Computed values

Calculations on a struck Se lattice atom in WSe2 (2H polytype, coordinated by 3 W, 150-atom supercell, T = 0 K, r2SCAN+rVV10 lattice parameters, recoil direction about 3° from [000-1] and 128° from the direction to a bonded neighbor, impact parameter 0.2 Å with the W atom 4.9 Å ahead) with r²SCAN molecular dynamics yield a maximum PKA displacement at a recoil energy of 6.91 eV of 1.65 Å, a maximum PKA displacement at a recoil energy of 8.29 eV of 1.90 Å, a maximum PKA displacement at a recoil energy of 9.95 eV of 2.19 Å, a maximum PKA displacement at a recoil energy of 11.9 eV of 2.46 Å, a maximum PKA displacement at a recoil energy of 14.3 eV of 2.68 Å and a maximum PKA displacement at a recoil energy of 17.2 eV of 2.85 Å.
Calculations on a struck Sb lattice atom in AlSb (F-43m) ([0.17 -1 0.01] recoil in a 144-atom cell at 0 K, 4-fold Al coordination, launched 48° from the vector to a bonded neighbour, initial line of flight passing 1.8 Å from the Al atom 4.8 Å ahead) with r²SCAN molecular dynamics yield a maximum PKA displacement at a recoil energy of 6.91 eV of 1.95 Å, a maximum PKA displacement at a recoil energy of 8.29 eV of 2.33 Å, a maximum PKA displacement at a recoil energy of 9.95 eV of 3.06 Å, a maximum PKA displacement at a recoil energy of 11.9 eV of 3.60 Å, a maximum PKA displacement at a recoil energy of 13.1 eV of 3.87 Å and a maximum PKA displacement at a recoil energy of 14.3 eV of 4.55 Å.
With r²SCAN molecular dynamics, we obtain for a struck B lattice atom in BN (hexagonal BN structure, atom with 3 N neighbours, 192 atoms at 0 K, lattice from r2SCAN+rVV10, recoil direction [0.37 -1 0.63 0.62] (58° from a bond), passing 0.6 Å from the N atom 4.1 Å along the path) a maximum PKA displacement at a recoil energy of 24.8 eV of 3.15 Å, a maximum PKA displacement at a recoil energy of 29.7 eV of 3.62 Å, a maximum PKA displacement at a recoil energy of 35.7 eV of 4.87 Å, a maximum PKA displacement at a recoil energy of 39.1 eV of 5.57 Å and a maximum PKA displacement at a recoil energy of 42.8 eV of 5.72 Å.
Calculations on a struck F lattice atom in AlF3 (α-AlF3, 2-fold coordinated by Al, 176-atom supercell at 0 K, recoil along [0.7 0.3 -1 0.95], 28° from the nearest bond direction, impact parameter 0.8 Å to the F atom 5.0 Å ahead) with r²SCAN molecular dynamics yield a maximum PKA displacement at a recoil energy of 11.9 eV of 1.22 Å, a maximum PKA displacement at a recoil energy of 14.3 eV of 1.37 Å, a maximum PKA displacement at a recoil energy of 17.2 eV of 1.56 Å, a maximum PKA displacement at a recoil energy of 20.6 eV of 1.83 Å, a maximum PKA displacement at a recoil energy of 24.8 eV of 2.20 Å and a maximum PKA displacement at a recoil energy of 29.7 eV of 2.63 Å.